Computed values

the gas-phase ion-pair formation e⁻ + Sn(allyl) → Sn⁺ + allyl⁻ + e⁻ was studied in B2GP-PLYP-D3(BJ)//ωB97X-D3(BJ) (remark: not checked against measurements), where its minimum energy thermochemically required for the reaction at 0 K equals 8.70 eV.
Within r2SCAN-D4//ωB97X-D3(BJ), the gas-phase dissociative electron attachment e⁻ + HfMe(NMe2) → HfMe⁻ + NMe2 (remark: not checked against measurements; the spin-orbit correction may lower a closed shell slightly too much) is found to have a minimum energy thermochemically required for the reaction at 0 K of 3.60 eV.